{"compound": "amorphous InGaZnO4 with a low mass density of 5.53 g cm⁻³", "system": "O atom (bonded to 1 In, 1 Ga and 1 Zn at 1.84 to 2.09 Å), defect-free, quenched sample 7", "method": "LAK on r2SCAN geometries", "remark": "such values missed their lab check; a learned potential made the glass", "quadrupole coupling C_Q of ¹⁷O [MHz]": 3.52}